{"compound": "low-density amorphous InGaZnO4 (5.24 g/cm³)", "system": "O atom (bonded to 2 Ga and 1 Zn; 3.48 Å from the defect) at interstitial H (charge +1; as a hydroxyl; nearest metals Ga at 2.4 Å, Zn at 2.5 Å, Ga at 2.7 Å, Ga at 3.4 Å and Zn at 3.5 Å)", "method": "LAK on r2SCAN geometries", "remark": "such values missed their lab check; a learned potential made the glass", "electric quadrupole coupling constant C_Q of the O-17 nucleus [MHz]": 5.25}